With r2SCAN meta-GGA, we obtain for Ta2SiGe3 (space group Cm) (using the Mo2SiGe3 cell parameters) an electron-phonon coupling constant λ of 0.246 and an electrons' mean free path at 300 K of 16.31 nm.
Calculations on IrNbTa2 (space group Fm-3m) with r2SCAN meta-GGA yield an electron-phonon coupling constant λ of 0.161 and an electrons' mean free path at 300 K of 20.07 nm.